Q: What does r2SCAN, with independent particles give for ZrTiW4 (space group F-43m)?
A: The film k at 193 nm is 2.78, the 193 nm refractive index (RI) of the film is 1.38 and the thickness needed to block 193 nm light to OD 3 is 39 nm.

Task: estimate the an optimally tuned hybrid (PBE-based) result for PbNb2O6 (lead niobium oxide) (space group C2/c).
Answer: tuned fraction of short-range exact exchange 20.2 % and Wannier function spread (tuning orbital) 1.21 Å²

Task: estimate the DFT-r2SCAN result for the (11-20) surface of La2ZnFeO6 (space group R-3).
Answer: γ_surf 0.96 J m⁻²

Q: What does DFT-r2SCAN give for the (150) facet of ScGe2 (scandium germanide) (space group Cmcm)?
A: The γ_surf is 1.11 J m⁻².

Q: What does DFT-r2SCAN give for Mn2Ge (space group Fmmm)?
A: The net magnetic moment μ is 0.00 Bohr magnetons per atom.

Q: What does Boltzmann equation in the hybrid HSE06 give for Li2VSiO5 (space group P4/nmm) (temperature: 300)?
A: The average phonon linewidth as a percentage of frequency at 300 K from a BTE calculation at the HSE06 level is 10.20 %.

Q: What does DFT-r2SCAN give for the (31-3) facet of YAl3N4 (yttrium aluminum nitride) (space group Cm)?
A: The γ_surf is 1.32 J m⁻².

Q: What does DFT-r2SCAN give for Sc5In2O2 (space group Imma) (remark: the magnetic order is undecided)?
A: The maximum local magnetic moment is 0.08 μ_B, the net magnetization is 0.04 T, the abs(P(E_F)) is 31 % and the FM stabilisation energy against the most favourable competing order is 1 meV per magnetic atom.

Task: estimate the r2SCAN+rVV10 result for Bi2SbTe3 (space group P-3m1).
Answer: E_form -0.22 eV per atom

Task: estimate the DFT-r2SCAN result for CdAlBiTe (cadmium aluminum bismuth telluride) (space group Pmn2_1).
Answer: E_form -0.29 eV per atom

Q: What does rev-vdW-DF2 give for SrInCl3 (strontium indium chloride) (space group Cmcm)?
A: The E_form is -1.98 eV per atom.

Q: What does phonons alone in r2SCAN, at 300 K give for Ba2CaGe2N2 (space group P2_1/m)?
A: The mean free path of conduction electrons at 300 K with the r2SCAN meta-GGA is 10.9 nm.